Simulation summary

rev-vdW-DF2 predicts that monoclinic Mo2 S3 Se1 [P21/m] (biaxially strained by +2.4% in the (001) plane) has an energy difference ΔE with respect to the unstrained lattice of 15.72 meV per atom and an average in-plane stress (tensile positive) of 5.632 GPa. HSE06 gives tetragonal F2 Mn1 [P42/mnm] (constrained to the NiF2 lattice) a computed direct gap E_g,dir of 4.963 eV and a largest local magnetic moment (spin contribution) of 4.123 Bohr magnetons. As measured, unstrained F2 Mn1 (rutile, P42/mnm) has a band gap of 9.0 eV and an ordered moment of 4.98 μB (for Mn, extrapolated to 0 K). PBEsol predicts that Ga3AlN4 [Pm] (-1.2% uniaxial strain along [010]) has a directionally averaged hole effective mass (harmonic mean) of 0.525 mₑ, an energy difference ΔE with respect to the unstrained lattice of 1.554 meV per atom and a uniaxial stress (tension positive) of -3.642 GPa. MACE-MPA-0 (machine-learned potential) gives trigonal Hg6 S5 Te1 [P3m1] an arithmetic mean of the Voigt and Reuss shear moduli of 13.39 GPa, a Hill Young's modulus E_H of 36.43 GPa, an elastic constant C11 of 60.81 GPa, an elastic constant C12 of 35.36 GPa, an elastic constant C13 of 31.27 GPa and an elastic constant C33 of 72.94 GPa. PBEsol predicts that monoclinic Hf1 N2 O1 Ti1 [Cm] ([100]–[010] shear strain: +1.12%) (remark: doubtful) has a CBM effective mass of 1.49 mₑ. PW91 gives tetragonal Cu1 Li1 Ni1 Ti1 [P4mm] (remark: doubtful: the average over energy may be far from the value at the Fermi level itself, and can even change the other way) a N(E) within ~0.2 eV of E_F of 0.833 states/eV per atom. r2SCAN gives trirutile CoTa2O6 ((001)-layered antiferromagnetic order) an a of 4.749 Å, a c of 9.139 Å, a ρ of 8.328 g cm⁻³ and an average nearest-neighbor distance of 1.993 Å. As measured, CoTa2O6 (tetragonal, FeTa2O6 type, P42/mnm) has a = 4.74, c = 9.18 Å. rev-vdW-DF2 predicts that rhombohedral Ge1 I2 La2 [R-3m] has an arithmetic mean of the Voigt and Reuss shear moduli of 13.07 GPa, a Hill Young's modulus E_H of 33.11 GPa, an elastic constant C11 of 57.89 GPa, an elastic constant C12 of 16.25 GPa and an elastic constant C13 of 11.81 GPa.